Simulation summary

crystal  space group  theory  enthalpy of formation [eV atom⁻¹]
Sb2AlNAs2  P3m1  PBEsol  0.29